First-principles data

compound & space group & case & method & remark & ionization energy [eV] \\
\hline
MgHgTe2 & I-42d & (110) surface, 11.4 Å film & HISS & - & 6.07 \\
SnSe5 & C2/m & sheet, 4 layers & r²SCAN & - & 5.90 \\
MgSc2SnO6 & - & (10-10) film, about 9 Å thick (on the ordered crystal's own axes), with Ga for the outermost Sc & GGA-PBEsol & - & 6.17 \\
antifluorite lithia & - & (311) surface plane, 5.5 Å thick & r2SCAN+D3(BJ)-ATM & - & 3.81 \\
MgSn$_{2}$As$_{2}$ & - & (11-20) film, around 8 Å in thickness, indices relative to the ordered structure's axes, outermost Sn exchanged for Ge & BEEF-vdW & - & 4.83 \\
MgGa$_{2}$Te$_{4}$ & I$\bar{4}$2m & (101) surface plane, 10.7 Å thick & HISS & - & 6.15 \\
ordered Ga$_{0.5}$Al$_{0.5}$Se$_{0.5}$S$_{0.5}$ & P$\bar{3}$m1 & sheet, 4L & rVV10 & - & 6.02 \\
gadolinium niobate (GdNbO$_{4}$) & I4$_{1}$/a & (101) surface plane, 4.7 Å thick & r2SCAN+SOC & - & 5.40 \\
YAgS$_{2}$ & - & (001) film, around 12 Å in thickness, indices relative to the ordered structure's axes, outermost S exchanged for Te & OFR2 & - & 5.58 \\
ordered Ba$_{0.5}$Ca$_{0.5}$As & P$\bar{6}$m2 & (11$\bar{2}$0) surface plane, 9.4 Å thick & HSE06 & - & 2.82 \\
InGaTe2 & P-3m1 & sheet, 1 layer & HSE06+D3 & doubtful & 5.82 \\
β1-potassium hexafluorouranate(IV) & - & (10$\bar{1}$0) surface plane, 11.3 Å thick & HSE06 & - & 5.06 \\